Calculated properties

Within PET-OMAD-S (machine-learned potential), Sc6SiSe3S2 (C2/m) (remark: without LO-TO splitting) is found to have a highest optical phonon frequency at Γ of 384 cm^-1.